Computed values

ScNbRuRh (space group F-43m), (110) surface, 13.4 Å film by DFT-PBEsol => work function 4.30 eV
Mg$_4$PdBi(001) slab (space group C2/c), 7.9 Å thick layer by r2SCAN+SOC => work function 3.80 eV
Ti$_3$Se(110) slab (space group I$\bar{4}$), 14.2 Å thick layer by r2SCAN+SOC => work function 3.20 eV
Hf4RuRh3 (space group I4/mmm), (100) surface, 9.0 Å film by hybrid DFT (HSE06) => work function 4.23 eV
Sr$_3$Ni$_3$Ga$_4$(11$\bar{2}$0) slab (space group R3m), 20.5 Å thick layer by DFT-PBEsol => work function 3.03 eV
NbWB(100) slab (space group Cmcm), 8.1 Å thick layer by DFT-PBEsol => work function 4.26 eV
WMoCr(100) slab (space group P4/nmm), 4.6 Å thick layer by mBEEF => work function 3.93 eV
TaCo$_2$NiSi$_5$, thin film exposing the (11$\bar{2}$0) face, around 8 Å in thickness, indices relative to the ordered structure's axes, outermost Co exchanged for Ru by DFT-PBEsol => work function 4.83 eV